Task: estimate the BLYP+SOC result for CrRu6Sn (space group #123).
Answer: density of states within about 0.2 eV of the Fermi energy 1.290 states/eV per atom

Q: What does SCAN+rVV10 give for YTaN2 (space group #156) (P3m1 chemical order, 25% hetero-pairs)?
A: The calculated band gap is 0.00 eV.